* BLa₂MgPt₆ (No. 166): DFT (r2SCAN) La 5d electron count per atom (filled states) 2.1, occupied La 5d band center relative to the Fermi level -3.14 eV, La 4f electron count per atom (filled states) 0.2, occupied La 4f band center relative to the Fermi level -2.54 eV, Pt 5d electron count per atom (filled states) 9.0, occupied Pt 5d band center relative to the Fermi level -3.41 eV